First-principles data

Compound, System, Theory, Remark, Result
hydrogenated amorphous silicon-carbon alloy (a-SiC:H) with 42 at.% H (model composition Si40C44H60), "reaction Si-Si + H2S → Si-SH + H-Si of one molecule with one Si-Si bond, at one 2.39 Å bond picked as typical, with the attacked Si bonded to 1 H, 2 C and 1 Si, and the leaving Si to 2 C and 2 Si at angles of 95°, 115° and 130° to the bond, in the product", r²SCAN+rVV10, the glass is a bond-switching model, interatomic distance between the attacked and leaving silicon atoms 3.62 Å; Si–S distance (attacked atom to the molecule's S) 2.12 Å; internuclear distance r from the transferred H to the S of the attacking molecule 2.32 Å; leaving Si–transferred H separation 1.48 Å
"SiOₓ glass (x = 1.5, simulated as Si44O66)", "reaction Si-Si + H2 → Si-H + H-Si of one molecule with one Si-Si bond, at one 2.36 Å bond picked for a low transition state and for a low product, with the attacked Si bonded to 2 O and 2 Si, and the leaving Si to 2 O and 2 Si at angles of 100°, 101° and 108° to the bond, in the product", r²SCAN+rVV10, the glass is a bond-switching model, interatomic distance between the attacked and leaving silicon atoms 3.59 Å; d(Si–H) between the attacked atom and the attacking atom from the molecule 1.48 Å; H(attacking)–H(transferred) distance 3.92 Å; leaving Si–transferred H separation 1.49 Å
"amorphous H12Si108 (a-Si:H, 10 at.% H)", "reaction Si-Si + CH3OH → Si-OCH3 + H-Si of one molecule with one Si-Si bond, at one 2.38 Å bond picked as typical, with the attacked Si bonded to 4 Si, and the leaving Si to 4 Si at angles of 96°, 110° and 131° to the bond, in the product", r²SCAN+rVV10, a learned potential made the glass; the search may have missed a lower form, interatomic distance between the attacked and leaving silicon atoms 3.25 Å; Si–O distance (attacked atom to the molecule's O) 1.72 Å; internuclear distance r from the transferred H to the O of the attacking molecule 2.26 Å; leaving Si–transferred H separation 1.55 Å